GGA-PBEsol predicts that BaNdPt4 in F-43m, cubic has a magnetic moment per atom of 0.56 Bohr magnetons per atom.
PET-OMat-S (machine-learned potential) gives ZrAuGa in P63/mmc, hexagonal an isotropic shear modulus μ (Hill approximation) of 47.38 GPa, a Young's modulus (Voigt–Reuss–Hill average) of 125.1 GPa, a C11 of 218.0 GPa, a C12 of 83.82 GPa, a C13 of 93.83 GPa and a C33 of 115.8 GPa.
r²SCAN gives Ba3Mg3In2Ga in P-62m, hexagonal (+2% biaxial strain in the (11-20) plane) an electronic density of states near the Fermi level (within about 0.2 eV) of 0.858 states/eV per atom, a strain energy of 3.265 meV/atom and a mean in-plane stress σ∥ (positive = tensile) of 0.842 GPa.
r²SCAN predicts that Sr4N2BrI in R-3m, rhombohedral has a calculated minimum direct band gap of 2.264 eV.
HSE06+D3(BJ) gives C2H4N2S2 in P21/c, monoclinic (at 1 GPa) (remark: without LO-TO splitting) a highest optical phonon frequency at Γ of 3264 1/cm.
GGA-PBEsol predicts that AgAuGa2Se4 in I-4, tetragonal has a V/N of 24.4 Å^3/atom.
LDA predicts that Sc2AsSb in R-3m has an electronic density of states near the Fermi level (within about 0.2 eV) of 0.196 states/eV per atom and a mean Fermi velocity ⟨vF⟩ of 6.356 10⁵ m/s.
r²SCAN predicts that Ir3Si in I4/mcm has a V/N of 13.8 Å^3/atom.
r²SCAN gives Ru4Cu3Ag2 in Imm2, orthorhombic (at 2 GPa) an electronic density of states near the Fermi level (within about 0.2 eV) of 0.895 states/eV per atom.
r2SCAN+rVV10 gives Ir2B3 in P63/mmc, hexagonal a V/N of 10.1 Å^3/atom.
PET-OMat-S (machine-learned potential) gives In2Al6As7Sb in P3m1, trigonal a C44 of 27.46 GPa, a Poisson's ratio (Hill) of 0.268, an empirically estimated Vickers hardness of 4.732 GPa, a polycrystalline longitudinal elastic wave velocity vl of 4.854 km s⁻¹, a polycrystalline transverse sound velocity of 2.731 km s⁻¹ and a Debye temperature from elastic constants of 306.8 K.
r²SCAN predicts that VPd5Si in P4/mmm, tetragonal has a V/N of 14.9 Å^3/atom.